1. 5-layer WSe2 slab with the stacking sequence AbA-BcB-AbA-BaB-AbA, sites lettered from the bottom, anions in capitals: rev-vdW-DF2 (remark: not checked against measurements) interlayer distance between the facing atomic planes of layers 1 and 2 from the bottom 3.185 Å, interlayer distance between the facing atomic planes of layers 2 and 3 from the bottom 3.186 Å, interlayer distance between the facing atomic planes of layers 3 and 4 from the bottom 3.179 Å, interlayer distance between the facing atomic planes of layers 4 and 5 from the bottom 3.177 Å
2. a 5-layer stack of WS2 in AbA CaC AcA CbC BcB stacking, sites lettered from the bottom, anions in capitals: optB86b-vdW (remark: not checked against measurements) interlayer distance between the facing atomic planes of layers 1 and 2 from the bottom 3.068 Å, interlayer distance between the facing atomic planes of layers 2 and 3 from the bottom 3.075 Å, interlayer distance between the facing atomic planes of layers 3 and 4 from the bottom 3.066 Å, interlayer distance between the facing atomic planes of layers 4 and 5 from the bottom 3.075 Å
3. 5-layer stack of BN in Ab Bc Ca Bc Ca stacking, sites lettered from the bottom, anions in capitals: DFT (LDA) (remark: not checked against measurements) interlayer distance between the facing atomic planes of layers 1 and 2 from the bottom 3.228 Å, interlayer distance between the facing atomic planes of layers 2 and 3 from the bottom 3.232 Å, interlayer distance between the facing atomic planes of layers 3 and 4 from the bottom 3.228 Å, interlayer distance between the facing atomic planes of layers 4 and 5 from the bottom 3.224 Å
4. 5-layer stack of MoS2 in AbA BcB CaC AbA BaB stacking, sites lettered from the bottom, anions in capitals: DFT (LDA) (remark: not checked against measurements) interlayer distance between the facing atomic planes of layers 1 and 2 from the bottom 2.893 Å, interlayer distance between the facing atomic planes of layers 2 and 3 from the bottom 2.896 Å, interlayer distance between the facing atomic planes of layers 3 and 4 from the bottom 2.896 Å, interlayer distance between the facing atomic planes of layers 4 and 5 from the bottom 2.925 Å
5. stack of MoSe2, MoSe2 and WSe2 (bottom to top) in AbA BcB CaC stacking, sites lettered from the bottom, anions in capitals, strained to a common lattice: DFT (LDA) (remark: not checked against measurements) interlayer distance between the facing atomic planes of layers 1 and 2 from the bottom 3.039 Å, interlayer distance between the facing atomic planes of layers 2 and 3 from the bottom 3.066 Å
6. stack of MoS2, MoS2 and WS2 (bottom to top) in AbA CaC BcB stacking, sites lettered from the bottom, anions in capitals, strained to a common lattice: DFT (LDA) (remark: not checked against measurements) interlayer distance between the facing atomic planes of layers 1 and 2 from the bottom 2.890 Å, interlayer distance between the facing atomic planes of layers 2 and 3 from the bottom 2.913 Å